Calculated properties

Mg2Cu3S4Te (space group R3m) | HSE06 | mean density of states in a window of roughly ±0.2 eV centred on EF: 0.503 states/eV per atom